Computed values

| Formula | Case | Theory | Partial charge on the reaction-site silicon of the product (Hirshfeld) [e] |
|---|---|---|---|
| gas-phase reaction HCl + cyclo[OSiH2OSiH2OSiH2OSiH2] → HOSiH2OSiH2OSiH2OSiH2Cl | second reactant: a molecular model of a siloxane ring of four Si; surface modeled: silica | ωB97X-D3(BJ) | 0.42 |
| gas-phase reaction CH3CH2SH + Si(O)(OSiH3)2 → Si(OH)(OSiH3)2(SCH2CH3) | second reactant: a molecular model of a silanone, which is an Si=O; surface modeled: silica | ωB97X-D3(BJ) | 0.50 |
| gas-phase reaction HN(CH3)2 + cyclo[OSiH2OSiH2OSiH2] → CH3N(CH3)SiH2OSiH2OSiH2OH | second reactant: a molecular model of a siloxane ring of three Si; surface modeled: silica | ωB97X-D3(BJ) | 0.45 |
| gas-phase reaction CH3CH2SH + cyclo[OSiH2OSiH2OSiH2OSiH2] → CH3CH2SSiH2OSiH2OSiH2OSiH2OH | second reactant: a molecular model of a siloxane ring of four Si; surface modeled: silica | ωB97X-D3(BJ) | 0.39 |